Simulation summary

## rhombohedral NaHNb2O6 (#146)
HSE06@PBE results
computed minimum direct band gap: 4.758 eV

## Sn2ZrTiO6 (P4mm), at 8 GPa
HSE06 results
remark: doubtful: the step to a band edge, which was taken from another method's bands, may not hold here
computed minimum direct band gap: 3.465 eV

## orthorhombic CuSe2NbO7 (#63)
B3LYP results
computed minimum direct band gap: 1.689 eV

## orthorhombic calcium iodide (#58)
HSE06@PBE results
computed minimum direct band gap: 4.627 eV